Simulation summary

1. IrTi2 (Cmcm), 193Ir Mössbauer parameters: r²SCAN iridium isomer shift referenced to metallic iridium 1.53 mm/s